Simulation summary

Within DFT-HSE06, Nb_Hf–Ba_Hf in monoclinic HfO2 (space group P21/c) (charge -2, spin 1/2, about C1 symmetry, nucleus: Nb with 7 O at 1.92 to 2.38 Å, part of the defect and with the most spin) (remark: not checked against measurements) is found to have a ⁹³Nb NQCC of -104 MHz and a η of 0.54.
Within r2SCAN on HSE06 geometries, Nb_Sn–In_Sn in rutile SnO2 (charge +1, spin 1/2, about Cs symmetry, nucleus: Nb with 6 O at 1.90 to 2.05 Å, part of the defect, 5.02 Å from the atom with the most spin) (remark: not checked against measurements) is found to have a ⁹³Nb NQCC of 35.3 MHz.